Simulation summary

Crystal, Symmetry, System, Theory, Remark, Result, experiment
TaW4Nb3, Cmmm, -, PW91, -, mean atomic volume 17.1 Å³/atom, -
Sc2AlBi3, P-6m2, -, vdW-DF-cx, -, formation energy -0.33 eV per atom, -
tetragonal Ca2PdHgO4, P4/mmm, -, SevenNet-0 (machine-learned potential), -, mean atomic volume 17.9 Å³/atom, -
trigonal SrMgFeF6, P-31c, -, PBE+U, -, formation energy -3.56 eV per atom, -
CaSO4, F-43m, -, MACE-MPA-0+D3(BJ) (machine-learned potential), -, minimum optical phonon frequency ω_min at the Γ point (imaginary modes negative) -66.11 cm⁻¹, -
α-Ti, -, -, EAM (force field), without LO-TO splitting, highest optical phonon frequency at Γ 289 cm⁻¹, -
KLaZr2O6, P4/mmm, -, DFT (LDA), -, mean atomic volume 13.6 Å³/atom, -
rhombohedral ScGaZnO4, R3m, -, DFT-PBE, doubtful: it includes the strain energy of another functional's geometry, formation energy -2.37 eV per atom, -
cubic Mn3Ga, Pm-3n, "+1% uniaxial strain along [111], other dimensions held", DFT (r2SCAN), -, electronic density of states near the Fermi level (within about 0.2 eV) 0.408 states/eV per atom; electron spin polarization in an energy window around EF -10.62 %; max. atomic spin moment ms 3.781 μ_B, "unstrained Mn3Ga (D0_22, I4/mmm): ordered moment = 3.29 μB (for Mn, 2b site, total magnitude, tilted 21 deg from c-axis, neutron diffraction)"
Sn2AsBr, Amm2, +1.5% uniaxial strain along [100], DFT (LDA), doubtful, electronic density of states near the Fermi level (within about 0.2 eV) 0.114 states/eV per atom, -
Nb2WMoS8, Cm, -, DFT (LDA), -, computed band-gap energy 0.00 eV, -
hexagonal Ni6GaSi2, P-62m, -, DFT (LDA), doubtful: it includes the strain energy of another functional's geometry, formation energy -0.51 eV per atom, -
monoclinic In2Al5PAs6, Cm, +3.6% shear strain between [100] and [010], DFT-PBE, -, average electron effective mass 0.08 m₀, -
In2TeSe, -, "sheet, +1.5% biaxial strain in its plane", DFT-PBEsol, -, mean nearest-neighbor separation 2.746 Å; vertical distance between the top and bottom atoms 5.375 Å; minimum first-shell distance around Te 2.820 Å; d_max from Te to its first coordination shell 2.820 Å, -
CdZnTe2, P3m1, -, PBEsol+D3, -, Debye temperature ΘD from the average sound velocity 178.4 K, -
trigonal AgInAsCl, P3m1, +2% biaxial strain in the (0001) plane, r²SCAN+rVV10, -, ΔE vs. the undeformed cell 5.279 meV per atom; mean in-plane normal stress in the tension-positive convention 1.568 GPa, -